DFT results

Within self-consistent HSE06 on r²SCAN+rVV10 geometries, a polar o-phase (Pca21) ZrO2(001) capacitor with SrO-terminated SrVO3(001) top and bottom electrodes shorted together (film of 8 cation planes, cubic perovskite SrVO3 strained to match the film, sharp interfaces with a single domain, polarization referenced to cubic fluorite) (remark: the same calculation in HSE06 missed its lab check; the electrode is strained by up to 6.3%; sensitive to spin; a hybrid is unreliable in the metal) is found to have an electron barrier (interface that the polarization points away from) of 1.64 eV, an electron barrier (interface that the polarization points toward) of 2.37 eV, a hole barrier (interface that the polarization points away from) of 3.90 eV and a hole barrier (interface that the polarization points toward) of 3.17 eV.
Within PBEsol with a finer k-mesh on r²SCAN+rVV10 geometries, the Cu(001)/P4mm-PbTiO3(001)/Cu(001) junction in short circuit (17 cation layers, TiO2-terminated, fcc Cu electrodes clamped to the film's in-plane lattice, abrupt interfaces, single-domain state) (remark: the same calculation in HSE06 missed its lab check; the electrode is strained by up to 8.7%; carriers spilled into the film in r2SCAN+rVV10, so barriers and fields reflect a pinned band edge, not the interface) is found to have an electron barrier (interface that the polarization points away from) of 0.46 eV, an electron barrier (interface that the polarization points toward) of -0.41 eV, a hole barrier (interface that the polarization points away from) of 1.15 eV and a hole barrier (interface that the polarization points toward) of 2.02 eV.
Within HSE06 band edges on the r²SCAN+rVV10 line-up, a shorted capacitor of wurtzite Al0.67Sc0.33N (0001) on Mo(110) and under Ti-ended TiN(111) (8 cation planes thick, ordered alloy with zigzag chains of the rarer cation, bcc Mo and rock-salt TiN strained to fit the film, abrupt single-domain model, polarized toward the top interface) (remark: this method missed its lab check; the top electrode is strained by up to 5.6%) is found to have an electron barrier (interface that the polarization points away from) of 1.45 eV, an electron barrier (interface that the polarization points toward) of 2.13 eV, a hole barrier (interface that the polarization points away from) of 2.86 eV and a hole barrier (interface that the polarization points toward) of 2.18 eV.
the short-circuited Ru/wz-AlN/Ru heterostructure with all layers (0001)-oriented (8 cation planes thick, hcp Ru strained to fit the film, abrupt single-domain model, with 1/3 N added for each outermost cation at its top interface, polarized away from the top interface) was studied in r²SCAN+rVV10 (remark: the same calculation in HSE06 missed its lab check), where its electron barrier (interface that the polarization points away from) equals 2.50 eV, its electron barrier (interface that the polarization points toward) equals 3.20 eV, its hole barrier (interface that the polarization points away from) equals 2.44 eV and its hole barrier (interface that the polarization points toward) equals 1.75 eV.
a shorted MIM capacitor with a wurtzite AlN(0001) dielectric and Pt(111) electrodes (8 cation planes thick, fcc Pt strained to fit the film, single domain, with 1/3 F added for each outermost cation at its top interface, polarized toward the top interface) was studied in RPBE on r²SCAN+rVV10 geometries (remark: the same calculation in HSE06 missed its lab check; an electrode reconstructed), where its electron barrier (interface that the polarization points away from) equals 3.01 eV, its electron barrier (interface that the polarization points toward) equals 2.47 eV, its hole barrier (interface that the polarization points away from) equals 1.31 eV and its hole barrier (interface that the polarization points toward) equals 1.85 eV.
Within PBEsol on r²SCAN+rVV10 geometries, a shorted MIM capacitor with a wurtzite Al0.67Sc0.33N(0001) dielectric and Pt(111) electrodes (8 cation planes thick, ordered alloy (minority cations in zigzag chains), epitaxially strained fcc Pt, ideally abrupt interfaces, single polar domain, Mo as the top electrode's first atomic plane, P up, toward the top interface) (remark: the same calculation in HSE06 missed its lab check; an electrode reconstructed) is found to have an electron barrier (interface that the polarization points away from) of 1.50 eV, an electron barrier (interface that the polarization points toward) of 1.21 eV, a hole barrier (interface that the polarization points away from) of 1.25 eV and a hole barrier (interface that the polarization points toward) of 1.54 eV.
a shorted capacitor of polar (Pca21) Hf0.5Zr0.5O2 (001) between N-ended TiN(111) electrodes (8 cation planes thick, ordered alloy, rock-salt TiN strained to fit the film, abrupt single-domain model, polarization counted from cubic fluorite, with 1/2 H added for each outermost cation at its top interface, polarized toward the top interface) was studied in LDA on r²SCAN+rVV10 geometries (remark: the same calculation in HSE06 missed its lab check; an electrode reconstructed), where its electron barrier (interface that the polarization points away from) equals 2.31 eV, its electron barrier (interface that the polarization points toward) equals 3.54 eV, its hole barrier (interface that the polarization points away from) equals 1.71 eV and its hole barrier (interface that the polarization points toward) equals 0.49 eV.
Within LDA on r²SCAN+rVV10 geometries, a shorted capacitor of polar (Pca21) ZrO2 (001) between Ni-ended NiSi2(001) electrodes (8 cation planes thick, fluorite-type NiSi2 strained to fit the film, abrupt single-domain model, polarization counted from cubic fluorite) (remark: the same calculation in HSE06 missed its lab check; the electrode is strained by up to 5.8%) is found to have an electron barrier (interface that the polarization points toward) of 2.44 eV and a hole barrier (interface that the polarization points toward) of 1.34 eV.
a shorted MIM capacitor with a wurtzite Al0.67Sc0.33N(0001) dielectric and Mo(110) electrodes (8 cation planes thick, ordered alloy with zigzag chains of the rarer cation, bcc Mo strained to fit the film, abrupt single-domain model, with Nb in place of the metal of the electrode's first plane at its top interface, polarized away from the top interface) was studied in HSE06 band edges on the r²SCAN+rVV10 line-up (remark: this method missed its lab check), where its electron barrier (interface that the polarization points away from) equals 1.02 eV, its electron barrier (interface that the polarization points toward) equals 1.80 eV, its hole barrier (interface that the polarization points away from) equals 3.25 eV and its hole barrier (interface that the polarization points toward) equals 2.47 eV.
Within PBEsol on r²SCAN+rVV10 geometries, a shorted Al0.86Sc0.14N thin-film capacitor (wurtzite structure, (0001) orientation) with WN(0001) electrodes terminated by tungsten (abrupt-interface single-domain slab with 8 cation planes, minority cations forming ordered zigzag chains, film lattice imposed in plane on NiAs-type WN) (remark: the same calculation in HSE06 missed its lab check) is found to have an electron barrier (interface that the polarization points away from) of 1.10 eV, an electron barrier (interface that the polarization points toward) of 1.81 eV, a hole barrier (interface that the polarization points away from) of 2.31 eV and a hole barrier (interface that the polarization points toward) of 1.61 eV.
Within PBEsol on r²SCAN+rVV10 geometries, the Ru/o-ZrO2/Ru stack in short circuit ((111)-oriented Pca2_1 film, (0001)-oriented metal) (6 cation planes thick, hcp Ru strained to fit the film, abrupt single-domain model, polarization counted from cubic fluorite, with 1/2 F added for each outermost cation at its top interface, polarized away from the top interface) (remark: the same calculation in HSE06 missed its lab check) is found to have an electron barrier (interface that the polarization points away from) of 1.45 eV, an electron barrier (interface that the polarization points toward) of 1.63 eV, a hole barrier (interface that the polarization points away from) of 2.40 eV and a hole barrier (interface that the polarization points toward) of 2.23 eV.
Within PBEsol with a finer k-mesh on r²SCAN+rVV10 geometries, the W/o-Hf0.5Zr0.5O2/W stack in short circuit ((001)-oriented Pca2_1 film, (111)-oriented metal) (monodomain ferroelectric 8 cation layers thick, bcc W strained to be commensurate with it, ordered cation sublattice, sharp interfaces, zero of polarization at cubic fluorite) (remark: the same calculation in HSE06 missed its lab check; the electrode is strained by up to 6.7%) is found to have an electron barrier (interface that the polarization points toward) of 2.09 eV and a hole barrier (interface that the polarization points toward) of 1.97 eV.